DFT results

Task: estimate the DFT (PBEsol) result for a neutral Pd vacancy (next to 2 Co, 6 Ni and 5 Pd) in Co3Pd2Ni5 in Cm (30-atom cell).
Answer: density of states N(E) averaged over approximately EF ± 0.4 eV 1.301 states/eV per atom, spin polarization near the Fermi level -67.57 %, net magnetic moment of the simulation cell (spin only) 27.38 μ_B and largest local spin magnetic moment μ_spin 1.903 μ_B

Q: What does HSE12s give for Ta2V3W in R-3m?
A: The density of states N(E) averaged over approximately EF ± 0.4 eV is 0.449 states/eV per atom.